Computed values

A (10-10) film of AlAs (about 14 Å thick, with N for the outermost As) was studied in PBE+D3(BJ), where its electron affinity equals 3.67 eV.

The (010) surface of orthorhombic GeSc$_{2}$SeTe$_{3}$ [Imm2, orthorhombic] (5.8 Å film) was studied in DFT-PBEsol, where its electron affinity equals 4.27 eV.

The (100) surface of MgZnHgTe3 [Imm2] (11.2 Å film) was studied in DFT-PBE, where its electron affinity equals 3.63 eV.

Within DFT-PBEsol, the (11$\bar{2}$0) surface of 2H-elemental silicon (3.8 Å film, hydrogen-capped) is found to have an electron affinity of 2.65 eV.

The (100) surface of orthorhombic ordered Ge$_{0.5}$Si$_{0.5}$O$_{2}$ [Pmn2$_{1}$, orthorhombic] (4.2 Å film) was studied in DFT-PBEsol, where its electron affinity equals 6.81 eV.

The (110) surface of orthorhombic ytterbium(II) hydride (7.4 Å film) was studied in DFT-PBEsol (remark: 4f levels left out), where its electron affinity equals 1.98 eV.

A sheet of BiSb3Se4Te2 [Pm] (2 layers) was studied in PBE+D3(BJ), where its electron affinity equals 4.67 eV.

The (11-20) surface of wurtzite InN [P63mc] (7.1 Å film) was studied in DFT-PBE, where its electron affinity equals 4.81 eV. Experiment gives InN (P63mc) an electron affinity of 5.7 eV.